CpRu(CO)2Et* → CpRu(CO)2(CHCH3)* + H* on Ru(10-15) with 4.1 C2H5 per nm² preadsorbed, surface cell area 1.69 nm²; harmonic transition-state theory on rev-vdW-DF2 (remark: this method missed its lab check on clean surfaces' barriers; any barrier to entering the layer is left out; may be too fast, as any rise to the separated fragments isn't counted); log₁₀ of the reaction probability per gas-surface collision at 300 °C, without blocking by the layer 0.0
splitting of surface-bound CH3OH into surface-bound CH2OH and H on the molybdenum (110) surface already carrying 2.3 ethylcyclopentadienyl ligands per square nanometer, surface cell area 1.75 nm²; harmonic transition-state theory on rev-vdW-DF2 (remark: this method missed its lab check on clean surfaces' barriers; any barrier to entering the layer is left out); log₁₀ of the reaction probability per gas-surface collision at 300 °C, without blocking by the layer -5.6
the reaction Ir(hfac)(CO)2* → Ir(CO)2* + hfac* on Ir(211) precovered with 7.7 CO per nm², 1.82 nm² cell, hfac: hexafluoroacetylacetonate; harmonic transition-state theory on rev-vdW-DF2 (remark: this method missed its lab check on clean surfaces' barriers; only an estimate, as no saddle converged; may be too fast, as any rise to the separated fragments isn't counted); log₁₀ of the reaction probability per gas-surface collision at 300 °C, without blocking by the layer 0.0
reaction HI* → H* + I* on Rh(111) precovered with 1.9 (Cp) per nm², surface cell area 1.57 nm²; harmonic transition-state theory on r²SCAN+rVV10//rev-vdW-DF2 (remark: the same calculation in rev-vdW-DF2 missed its lab check on clean surfaces' barriers; any barrier to entering the layer is left out; the saddle is mainly another motion than the bond's breaking; the slab's lower magnetic state isn't used); log₁₀ of the reaction probability per gas-surface collision at 300 °C, without blocking by the layer 0.0
the reaction SiH3CH3* → CH3* + SiH3* on Ni-terminated δ-Ni2Si(100) (axes b < a < c) precovered with 2.9 CH2CHCH2 per nm², 1.05 nm² cell; harmonic transition-state theory on r²SCAN+rVV10//rev-vdW-DF2 (remark: the same calculation in rev-vdW-DF2 missed its lab check on clean surfaces' barriers; the barrier may be too high, as the path starts above the reactants' lowest state; the layer rearranges into a higher form than its reference, and a lower one may exist; an earlier saddle may be higher); log₁₀ of the reaction probability per gas-surface collision at 300 °C, without blocking by the layer -3.9
Si2H6* dissociation to SiH3SiH2* + H* on the (110) face of Si-terminated Mo3Si carrying 3.0 CO per nm², surface cell area 1.35 nm²; harmonic transition-state theory on RPBE//rev-vdW-DF2 (remark: the saddle has no imaginary mode on a rigid slab); log₁₀ of the reaction probability per gas-surface collision at 300 °C, without blocking by the layer -0.1
elementary step SiH3CH3* → SiH2CH3* + H* on the Si termination of TaSi2(10-12) at 6.5 nm⁻² I precoverage, surface cell area 1.53 nm²; harmonic transition-state theory on rev-vdW-DF2 (remark: this method missed its lab check on clean surfaces' barriers; the barrier may be far too high, as the path may not begin at the reactant's lowest pose; the surface itself rearranges; the layer rearranges into a higher form than its reference, and a lower one may exist; the search may have missed a lower arrangement of the layer; the barrier may be far too high, as the top wasn't joined to the reactant; getting through the layer probably has a higher barrier; no saddle, as the path falls straight to the products); log₁₀ of the reaction probability per gas-surface collision at 300 °C, without blocking by the layer -12.5